Computed values

- mitrofanovite Pt3Te4, +1% equibiaxial strain in (0001): r2SCAN+rVV10 electronic DOS in a window of about ±0.2 eV centered on the Fermi energy 0.311 states/eV per atom, total energy per atom referenced to zero strain 2.591 meV per atom, half-trace of the in-plane stress tensor (compression negative) 1.777 GPa
- LaSb2FeO6 [R3], at 7.5 GPa: DFT-PBEsol unit-cell parameter a 5.837 Å, unit cell dimension c 13.24 Å, ρ_calc 6.809 g/cm^3, ⟨dNN⟩ 2.059 Å
- cesium yttrium silver fluoride (Cs2YAgF6) [Fm-3m], +4.5% equibiaxial strain in (110): DFT-PBE average volume per atom 22 Å³/atom
- W2Mo2S5Se3 [Pm], -1.2% uniaxial strain along [100]: HSE06@PBE computed band gap 1.3 eV
- PbSbS2Br [C2/m], -1% strain applied along the [100] axis: SevenNet-l3i5 (machine-learned potential) average volume per atom 29 Å³/atom
- Cs3CuO [P63/mmc]: hybrid DFT (HSE06) computed band gap 2.4 eV
- TaNbVN3 [Amm2]: DFT-PBEsol formation enthalpy -1.3 eV atom⁻¹
- Ga4N3As [P3m1]: PET-MAD-S 1.6 (machine-learned potential) average volume per atom 14 Å³/atom
- InAl3O6 [R3], +2.4% biaxial strain in the (0001) plane: DFT-PBE electron effective mass 0.33 mₑ
- Ge3Si3N8 [R-3m]: PET-OMAD-S+D3(BJ) (machine-learned potential) lowest zone-centre optic mode frequency (negative when imaginary) 223.3 cm⁻¹
- NbK2Cl3Br3 [R3m]: DFT-PBE ρ_calc 3.043 g/cm^3, ⟨dNN⟩ 2.746 Å, unit-cell parameter a 7.390 Å, unit cell dimension c 17.90 Å, average of the 6 shortest interatomic distances from the Nb site 2.502 Å
- magnesium cadmium mercury telluride (Mg2CdHgTe4) [Cm], -1% equibiaxial strain in (010): DFT-PBE average volume per atom 35 Å³/atom